We ran r2SCAN on BaSr<sub>2</sub>Cd<sub>2</sub>O<sub>5</sub> (space group No. 12) (remark: without LO-TO splitting) and found that its highest Γ-point phonon frequency is 432 cm-1.
When Mo<sub>6</sub>AlGe (space group No. 200) is calculated with HSE06 (remark: without LO-TO splitting), the highest Γ-point phonon frequency is 358 cm-1.
We ran HSE06 on Pt<sub>7</sub>Au (space group No. 225) (remark: without LO-TO splitting) and found that its highest Γ-point phonon frequency is 198 cm-1.
We ran r2SCAN on In<sub>3</sub>PAsSb (space group No. 156) (remark: without LO-TO splitting) and found that its highest Γ-point phonon frequency is 313 cm-1.